{"formula": "ferberite (iron tungstate)", "case": "(0 0 1) slab, 7.4 Å thick layer", "xc": "DFT-PBEsol", "electron work function [eV]": 5.80}
{"formula": "CrAu12In3", "sg": "P4/mmm", "case": "Ag substituting for In (site 1 of 2), 1 in 6", "xc": "DFT-r2SCAN", "remark": "doubtful", "substitution energy E_sub [eV]": 0.11}
{"formula": "RhSn2", "sg": "I4/mcm", "case": "(101) surface, 8.5 Å film", "xc": "DFT-HSE06", "computed Eg [eV]": 0.00, "experiment": "bulk RhSn2 (C16, I4/mcm): band gap = 0 eV (a metal, no gap)"}
{"formula": "MnCu3N", "sg": "Pm-3m", "xc": "optB86b-vdW", "computed Eg [eV]": 0.00}
{"formula": "Ag7Al", "sg": "I4/mmm", "case": "(100) surface, 6.1 Å film", "xc": "r2SCAN+SOC", "electron work function [eV]": 4.28}
{"formula": "CaPd4Al6", "sg": "#187", "case": "neutral Al self-interstitial, supercell size: 33 atoms", "xc": "DFT-r2SCAN", "maximum host-atom displacement [Å]": 2.170}
{"formula": "Sr2Ir2InSi", "sg": "#99", "case": "Hf-on-Sr substitution (9-fold site), 1/8 substitution", "xc": "BEEF-vdW", "density of electronic states g(E) within roughly 0.4 eV on either side of the Fermi level [states/eV per atom]": 0.543}
{"formula": "Au7CuIn2Sb2", "sg": "Fmmm", "case": "Zn substituting for Au (6-fold site), 1 in 14", "xc": "DFT-HSE06", "remark": "doubtful", "density of electronic states g(E) within roughly 0.4 eV on either side of the Fermi level [states/eV per atom]": 0.330}
{"formula": "hexagonal cadmium telluride", "case": "vanadium-on-Cd substitution, 1/18 substitution", "xc": "DFT-HSE06", "net magnetic moment of the simulation cell (spin only) [μB]": 3, "largest single-site spin moment (m_max) [μB]": 2.687}
{"formula": "YNi2Zn", "sg": "#51", "case": "Pd-on-Ni substitution (11-fold site), 6.25% Pd-doped", "xc": "HISS", "density of electronic states g(E) within roughly 0.4 eV on either side of the Fermi level [states/eV per atom]": 0.463}
{"formula": "ZnWO4 (zinc tungstate)", "case": "(001)-cut slab, film thickness ca. 8 Å, Miller indices {101} in the underlying tetragonal lattice, S substitution at the outermost O positions", "xc": "DFT-r2SCAN", "ionization energy [eV]": 6.92}
{"formula": "RuCoCu2Al6", "sg": "#156", "case": "(11-20) slab, 8.2 Å thick layer", "xc": "DFT-PBEsol", "γ_surf [J m⁻²]": 1.73}
{"formula": "TiNiP", "sg": "Pnma", "case": "Pt substituting for Ni, 1 in 8", "xc": "HISS", "density of electronic states g(E) within roughly 0.4 eV on either side of the Fermi level [states/eV per atom]": 0.393}
{"formula": "face-centered cubic cobalt", "case": "In substitutional, 1/27 substitution", "xc": "DFT-HSE06", "density of electronic states g(E) within roughly 0.4 eV on either side of the Fermi level [states/eV per atom]": 0.356, "spin polarisation of the electronic states near the Fermi level [%]": -53.12, "net magnetic moment of the simulation cell (spin only) [μB]": 48.12, "largest single-site spin moment (m_max) [μB]": 2.001}
{"formula": "Cd8S3Se5", "sg": "#156", "case": "As-on-Se substitution (site 2 of 5), 1/15 substitution", "xc": "DFT-HSE06", "remark": "doubtful: the k-mesh, or the interpolation on it, may be too coarse", "net magnetic moment of the simulation cell (spin only) [μB]": 0.000, "largest single-site spin moment (m_max) [μB]": 0.000}
{"formula": "SrN6", "sg": "#70", "case": "Si-on-N substitution (3-fold site), 1/36 substitution", "xc": "DFT-HSE06", "remark": "doubtful: the cell isn't fully relaxed", "computed widest band gap in the vicinity of the Fermi level [eV]": 1.641, "computed E_LUMO − E_HOMO [eV]": 1.641, "net magnetic moment of the simulation cell (spin only) [μB]": 1, "largest single-site spin moment (m_max) [μB]": 0.215}
{"formula": "PbO2", "sg": "C2/m", "case": "(110) surface, 8.8 Å film", "xc": "optB86b-vdW", "computed smallest direct gap [eV]": 0.376}
{"formula": "Al3In2P2Sb3", "sg": "Imm2", "xc": "PET-OMat-S (machine-learned potential)", "atomic volume [Å³/atom]": 28.3}
{"formula": "Mo2Ni", "sg": "I4/mcm", "case": "(101) surface, 7.4 Å film", "xc": "DFT-r2SCAN", "density of electronic states g(E) within roughly 0.2 eV on either side of the Fermi level [states/eV per atom]": 1.048}
{"formula": "NaBrF2", "sg": "#194", "case": "Te-on-Br substitution, 1/8 substitution", "xc": "HLE17", "remark": "doubtful: the cell's symmetry or starting geometry may have kept it from a lower structure", "net magnetic moment of the simulation cell (spin only) [μB]": 1.03}
{"formula": "Ag2In2GaSn3", "sg": "C222", "xc": "DFT-PBEsol", "remark": "doubtful: the cell and its end members may not have kept one structure", "ΔE_mix vs. C222 Ag2In3Sn3 and C222 Ag2Ga3Sn3 [meV/atom]": 6.734}
{"formula": "HfSn3S8", "sg": "#166", "xc": "PET-MAD-S 1.6 (machine-learned potential)", "formation energy [eV per atom]": -0.82}
{"formula": "NiAu3", "sg": "#12", "xc": "optB88-vdW", "density of electronic states g(E) within roughly 0.4 eV on either side of the Fermi level [states/eV per atom]": 0.736}
{"formula": "Ag4Al5", "sg": "#2", "case": "(1 0 0) slab, 12.1 Å thick layer", "xc": "DFT-PBEsol", "γ_surf [J m⁻²]": 1.14}